LDA gives a 2D sheet of TaOI2 an E_vac − E_VBM of 5.00 eV. PBEsol predicts that the (11-20) surface of YZrHCl in R3m (7.0 Å film) has an E_vac − E_VBM of 2.93 eV. PBEsol gives the GeSiO4(001) surface in P21/c, monoclinic (7.0 Å film) an E_vac − E_VBM of 7.22 eV. TM predicts that the InSeO3F(100) surface in P21/m, monoclinic (8.4 Å film) has an E_vac − E_VBM of 7.70 eV. optPBE-vdW predicts that the InGa2As2Sb(100) surface in I-4m2, tetragonal (8.4 Å film) has an E_vac − E_VBM of 4.81 eV. vdW-DF2 gives the (001) facet of SrV2O6 (strontium vanadium oxide) in C2/c, monoclinic (5.6 Å film) an E_vac − E_VBM of 8.43 eV. r2SCAN gives the (010) facet of Sr2PdO4 (strontium palladium oxide) in Pbam, orthorhombic (9.8 Å film) an E_vac − E_VBM of 3.98 eV. r2SCAN+rVV10 gives the (100) facet of Rb2AgVSe4 (rubidium silver vanadium selenide) in Fddd, orthorhombic (5.9 Å film) an E_vac − E_VBM of 3.96 eV. LDA gives a 2D sheet of Mn2GeI6 in P-31m, trigonal (2 layers) (remark: not the ground state) an E_vac − E_VBM of 5.51 eV. r2SCAN predicts that the (100) facet of Cs2CuMnCl6 (cesium copper manganese chloride) in I4/mmm, tetragonal (3.6 Å film) has an E_vac − E_VBM of 5.99 eV. sX-LDA predicts that the (11-20) surface of In2Al3P4Sb in R3m (4.1 Å film) has an E_vac − E_VBM of 6.01 eV. HISS+SOC gives the (001) facet of GaNbO4 (gallium niobium oxide) in P2/c, monoclinic (7.4 Å film) an E_vac − E_VBM of 8.47 eV.